Calculated properties

compound  space group  method  remark  enthalpy of formation [eV/atom]
monoclinic Cu2N2C2SO  Pm  MACE-MPA-0+D3(BJ) (machine-learned potential)  doubtful: it relaxed to a cell whose proportions differ from the given one's by over 8%  -0.1
tetragonal Y2ZrInN  P4/mmm  r2SCAN+rVV10  -  -1.1
hexagonal TiMo2SiC2  P63/mmc  r2SCAN+SOC  -  -0.5
Sc3Rb2CuO6  C2/m  DFT-HSE06  -  -2.6
La3Al2  Immm  rev-vdW-DF2  doubtful: it includes the strain energy of another functional's geometry  -0.3
trigonal VZrS3Te  P3m1  r2SCAN+D3(BJ)  -  -1.3
orthorhombic Sr2Ag  Pnnm  r2SCAN+D3(BJ)  doubtful: it includes the strain energy of another functional's geometry  -0.1
Hf2V2C3N  Pmmm  PET-OMAD-S (machine-learned potential)  -  -0.8
monoclinic In2GaAlP4  Pm  DFT-PBEsol  -  -0.3
Ti5Cu  P4/mmm  MACE-MPA-0 (machine-learned potential)  -  0.0
cubic SnHg3S4  P-43m  DFT (LDA)  -  -0.3
rhombohedral La2LuAlS6  R3  optB88-vdW  -  -2.1